At the MACE-MPA-0 (machine-learned potential) level, Tl₆VNbO₈ (No. 38) (remark: doubtful: it relaxed to a cell whose proportions differ from the given one's by over 8%; without LO-TO splitting) shows a highest Γ-point phonon frequency of 797 cm^-1.
At the SevenNet-0 (machine-learned potential) level, Co₂NiMn (No. 139) (remark: doubtful: it relaxed to a cell whose proportions differ from the given one's by over 8%; without LO-TO splitting) shows a highest Γ-point phonon frequency of 240 cm^-1.
At the PET-OMat-S (machine-learned potential) level, InPtZn (No. 74) (remark: without LO-TO splitting) shows a highest Γ-point phonon frequency of 254 cm^-1.
At the DFT (PBE) level, ordered Cd₀.₅Zn₀.₅Te (No. 156) (under uniaxial strain of -2% in the [11-20] direction) (remark: without LO-TO splitting) shows a highest Γ-point phonon frequency of 166 cm^-1.
According to PET-OMat-S (machine-learned potential), Fe6PtNi (P4/mmm) (remark: doubtful: it relaxed to a cell whose proportions differ from the given one's by over 8%; without LO-TO splitting) has a highest Γ-point phonon frequency of 289 cm^-1.
At the DFT (PBEsol) level, a sheet of GeS (+1.2% uniaxial strain in its plane, at right angles to a shortest lattice vector) (remark: without LO-TO splitting) shows a highest Γ-point phonon frequency of 337 cm^-1.
At the DFT (PBEsol) level, calcium orthogermanate (No. 186) (remark: without LO-TO splitting) shows a highest Γ-point phonon frequency of 936 cm^-1.
According to DFT (r2SCAN), CdHgSeTe (No. 25) (remark: without LO-TO splitting) has a highest Γ-point phonon frequency of 168 cm^-1.
According to DFT (PBE), GeTiO₄ (No. 216) (biaxially strained by -4.5% in the (001) plane) (remark: without LO-TO splitting) has a highest Γ-point phonon frequency of 1025 cm^-1.
At the PBE+D3 level, ordered AlP₀.₅As₀.₅ (No. 160) (remark: without LO-TO splitting) shows a highest Γ-point phonon frequency of 420 cm^-1.
According to DFT (PBEsol), MgZnSn₂O₆ (No. 146) (4 GPa) (remark: without LO-TO splitting) has a highest Γ-point phonon frequency of 631 cm^-1.
At the Tersoff (force field) level, GeSi5 (I-4m2) (remark: without LO-TO splitting) shows a highest Γ-point phonon frequency of 525 cm^-1.